First-principles data

Task: estimate the r2SCAN+rVV10 result for 119Sn Mössbauer spectroscopy of SnCs2As2Te6 [No. 147].
Answer: Sn IS vs. CaSnO3 or SnO2 1.83 mm/s, quadrupolar splitting for Sn 0.17 mm/s, principal component of the electric field gradient at the tin site -2.11 ×10²¹ V/m² and (V_xx − V_yy)/V_zz at the Sn site 0.00

Q: What does r2SCAN give for Ta3PaO10 [No. 70]?
A: The volume is 14 Å³ per atom.